Q: What does MS1 give for HfNiC [P-62m] (remark: doubtful: the average over energy may be far from the value at the Fermi level itself, and can even change the other way)?
A: The N(E) within ~0.2 eV of EF is 0.164 states/eV per atom.

Task: estimate the rev-vdW-DF2 result for Ti2Pt2Ni2InAl [P-4m2] (+0.5% uniaxial strain along [001]).
Answer: N(E) within ~0.2 eV of EF 0.816 states/eV per atom

Q: What does hybrid DFT (HSE06) give for Ta2NbHfN4 [Pmm2]?
A: The N(E) within ~0.2 eV of EF is 0.352 states/eV per atom.

Q: What does DFT (PBEsol) give for RuZn2 [P4/mmm] (remark: doubtful)?
A: The N(E) within ~0.2 eV of EF is 0.648 states/eV per atom and the avg. Fermi velocity vF is 3.607 10⁵ m/s.

Q: What does TM give for BaTiAs2 [P63/mmc] (+3.6% biaxial strain in the (0001) plane) (remark: doubtful)?
A: The N(E) within ~0.2 eV of EF is 0.310 states/eV per atom.

Q: What does r²SCAN+rVV10 give for SnTaF6 [Fm-3m] (on the lattice of FeTaF6)?
A: The N(E) within ~0.2 eV of EF is 1.509 states/eV per atom.

Task: estimate the HSE12s result for Ag5Sn [R32] (ε_biax = +3.6% in the (10-10) plane) (remark: doubtful: the k-mesh, or the interpolation on it, may be too coarse).
Answer: N(E) within ~0.2 eV of EF 0.211 states/eV per atom

Q: What does hybrid DFT (HSE06) give for Lu2PdAg [P4/mmm]?
A: The N(E) within ~0.2 eV of EF is 0.441 states/eV per atom.

Q: What does DFT (PBEsol) give for VHfCN [I-4m2]?
A: The N(E) within ~0.2 eV of EF is 0.437 states/eV per atom, the G_VRH is 189.2 GPa, the Hill-averaged Young's modulus is 461.5 GPa, the single-crystal elastic constant C11 is 612.1 GPa, the single-crystal elastic constant C12 is 130.7 GPa and the single-crystal elastic constant C13 is 104.3 GPa.

Task: estimate the hybrid DFT (HSE06) result for Ta7Mo [Cmmm].
Answer: N(E) within ~0.2 eV of EF 0.975 states/eV per atom

Q: What does HSE06+D3(BJ) give for HfW2S6 [P-31m]?
A: The N(E) within ~0.2 eV of EF is 0.348 states/eV per atom.

Q: What does DFT (r2SCAN) give for rocksalt NbC (uniaxially strained by +2.25% along [111])?
A: The N(E) within ~0.2 eV of EF is 0.358 states/eV per atom, the avg. Fermi velocity vF is 8.265 10⁵ m/s, the elastic strain energy is 7.593 meV per atom and the uniaxial stress σ (positive in tension) is 9.950 GPa.

Task: estimate the optPBE-vdW result for Ta2VCo2Mo [C2/m].
Answer: N(E) within ~0.2 eV of EF 1.340 states/eV per atom

Task: estimate the TM result for α-Ti [P63/mmc] (+4.5% shear strain between [11-20] and [1-100]).
Answer: N(E) within ~0.2 eV of EF 1.105 states/eV per atom, avg. Fermi velocity vF 2.786 10⁵ m/s, elastic strain energy 6.363 meV per atom and τ_shear 2.180 GPa

Q: What does DFT (PBEsol) give for NiIr3 [Pm-3m] (remark: doubtful)?
A: The N(E) within ~0.2 eV of EF is 1.438 states/eV per atom.

Task: estimate the DFT-LDA result for Au2InBS4 [I-4].
Answer: N(E) within ~0.2 eV of EF 0.070 states/eV per atom

Task: estimate the rev-vdW-DF2 result for TaNbW3 [I4mm].
Answer: N(E) within ~0.2 eV of EF 0.505 states/eV per atom

Q: What does DFT (PBEsol) give for BaCu2P4 [I4/mmm]?
A: The N(E) within ~0.2 eV of EF is 0.346 states/eV per atom, the G_VRH is 30.21 GPa, the Hill-averaged Young's modulus is 81.44 GPa, the νH is 0.348, the polycrystalline longitudinal sound velocity is 5.094 km s⁻¹ and the polycrystalline transverse sound velocity is 2.462 km s⁻¹.

Q: What does revTPSS give for Sc2GeTe [R-3m]?
A: The N(E) within ~0.2 eV of EF is 0.186 states/eV per atom, the avg. Fermi velocity vF is 5.976 10⁵ m/s and the relative energy vs. the P63/mmc polymorph is 20.16 meV per atom.

Task: estimate the DFT (r2SCAN) result for SbCoF6 [R-3] (remark: doubtful: the run may have ended in a false, metastable or unconverged electronic or spin state).
Answer: N(E) within ~0.2 eV of EF 0.583 states/eV per atom and degree of spin polarisation around EF -61.98 %

Q: What does r²SCAN-L give for Ba2PdCuP2 [P-6m2]?
A: The N(E) within ~0.2 eV of EF is 0.275 states/eV per atom.

Task: estimate the DFT (PBEsol) result for SrNiP [P-6m2].
Answer: N(E) within ~0.2 eV of EF 0.617 states/eV per atom, avg. Fermi velocity vF 4.377 10⁵ m/s, G_VRH 44.65 GPa, Hill-averaged Young's modulus 114.3 GPa, single-crystal elastic constant C11 169.2 GPa and single-crystal elastic constant C12 80.91 GPa

Q: What does LDA+SOC give for MgY2Ag [P4mm]?
A: The N(E) within ~0.2 eV of EF is 1.264 states/eV per atom.

Q: What does AM05+SOC give for CeCoSi2 [Cmcm]?
A: The N(E) within ~0.2 eV of EF is 1.545 states/eV per atom, the maximum local spin moment is 0.478 μB and the largest orbital moment magnitude on any atom is 0.032 μB.

Q: What does DFT (r2SCAN) give for TaMo8 [I4/mmm] (at 3 GPa)?
A: The N(E) within ~0.2 eV of EF is 0.482 states/eV per atom.

Q: What does PBEsol+SOC give for WNbS2Se2 [P3m1]?
A: The N(E) within ~0.2 eV of EF is 0.480 states/eV per atom.

Task: estimate the rMS-RPBEl result for Sc5Co4Ni [P4/mmm] (uniaxially strained by +1.6% along [100]).
Answer: N(E) within ~0.2 eV of EF 0.436 states/eV per atom, degree of spin polarisation around EF 27.75 % and maximum local spin moment 1.020 μB

Task: estimate the r²SCAN+D3(BJ) result for BaGaSi [P-6m2] (cell parameters taken from BaCuSi).
Answer: N(E) within ~0.2 eV of EF 0.415 states/eV per atom, avg. Fermi velocity vF 5.001 10⁵ m/s, isotropically averaged Drude plasma energy 3.574 eV, bare in-plane plasma frequency ωp,ab 4.088 eV, Drude plasma frequency for light polarized along c 2.217 eV and direction-averaged resistivity scaling figure of merit (ρ0λ) 21.92 10⁻¹⁶ Ω m²

Task: estimate the DFT (PBEsol) result for Sr2Bi3 [Immm].
Answer: N(E) within ~0.2 eV of EF 0.449 states/eV per atom, G_VRH 18.44 GPa, Hill-averaged Young's modulus 47.68 GPa, νH 0.293, polycrystalline longitudinal sound velocity 2.851 km s⁻¹ and polycrystalline transverse sound velocity 1.543 km s⁻¹

Task: estimate the hybrid DFT (HSE06) result for LaScNi2Sn2 [P-3m1] (+0.75% shear strain between [11-20] and [0001]).
Answer: N(E) within ~0.2 eV of EF 0.316 states/eV per atom, elastic strain energy 0.172 meV per atom and τ_shear 0.359 GPa

Q: What does DFT (r2SCAN) give for MgTaAu2 [P4/mmm] (cell parameters taken from MgTaIr2)?
A: The N(E) within ~0.2 eV of EF is 0.517 states/eV per atom, the avg. Fermi velocity vF is 7.001 10⁵ m/s, the isotropically averaged Drude plasma energy is 6.999 eV, the bare in-plane plasma frequency ωp,ab is 7.590 eV, the Drude plasma frequency for light polarized along c is 5.635 eV and the direction-averaged resistivity scaling figure of merit (ρ0λ) is 7.734 10⁻¹⁶ Ω m².

Q: What does r²SCAN+SOC give for TaWNb2P4 [Fmm2]?
A: The N(E) within ~0.2 eV of EF is 0.298 states/eV per atom.